DFT results

a learned potential, quasi-harmonic to first order, on a structure that the potential relaxed and DFT didn't gives tetragonal MgRuSb [#129] an αc (300 K, MLIP) of 14.8 ppm/K.
a learned potential, quasi-harmonic to first order, on a structure that the potential relaxed and DFT didn't gives Sr2MgNi3N3 [Amm2] an αc (300 K, MLIP) of 10.9 ppm/K.
a learned potential, quasi-harmonic to first order, on a structure that the potential relaxed and DFT didn't gives orthorhombic HfAuAl [#62] an αc (300 K, MLIP) of 9.5 ppm/K.
a learned potential, quasi-harmonic to first order, on a structure that the potential relaxed and DFT didn't gives hexagonal Laves phase Mg2Ir3Si an αc (300 K, MLIP) of 5.4 ppm/K.
PET-OMAD, quasi-harmonic to first order, on a structure that the potential relaxed and DFT didn't gives cubic MgPd3H [#221] an αc (300 K, MLIP) of 15.7 ppm/K.
a learned potential, quasi-harmonic to first order, on a structure that the potential relaxed and DFT didn't gives YZn4Al4P8 [P-3m1] an αc (300 K, MLIP) of 10.5 ppm/K.
a learned potential, quasi-harmonic to first order, on a structure that the potential relaxed and DFT didn't gives cubic Li5Pt6P6 [#229] an αc (300 K, MLIP) of 11.0 ppm/K.
a learned potential, quasi-harmonic to first order, on a structure that the potential relaxed and DFT didn't predicts that tetragonal Nb5GaSb2 [#140] has an αc (300 K, MLIP) of 11.2 ppm/K.
a learned potential, quasi-harmonic to first order, on a structure that the potential relaxed and DFT didn't gives cubic Ce3Te4 [#220] an αc (300 K, MLIP) of 14.4 ppm/K.
a learned potential, quasi-harmonic to first order, on a structure that the potential relaxed and DFT didn't predicts that Cr8Al3B6 [Cmmm] has an αc (300 K, MLIP) of 7.9 ppm/K.
a learned potential, quasi-harmonic to first order, on a structure that the potential relaxed and DFT didn't predicts that orthorhombic Pd2Al [#62] has an αc (300 K, MLIP) of 10.6 ppm/K.
a learned potential, quasi-harmonic to first order, on a structure that the potential relaxed and DFT didn't predicts that SrRuPH [P4/nmm] has an αc (300 K, MLIP) of 12.2 ppm/K.
a learned potential, quasi-harmonic to first order, on a structure that the potential relaxed and DFT didn't gives tetragonal MgPd6SnB [#129] an αc (300 K, MLIP) of 11.0 ppm/K.
a learned potential, quasi-harmonic to first order, on a structure that the potential relaxed and DFT didn't predicts that cubic BaLa2O4 [#227] has an αc (300 K, MLIP) of 6.4 ppm/K.
a learned potential, quasi-harmonic to first order, on a structure that the potential relaxed and DFT didn't predicts that orthorhombic La2Rh3Ge4 [#63] has an αc (300 K, MLIP) of 9.9 ppm/K.
a learned potential, quasi-harmonic to first order, on a structure that the potential relaxed and DFT didn't predicts that hexagonal MoNiP2 [#194] has an αc (300 K, MLIP) of 10.5 ppm/K.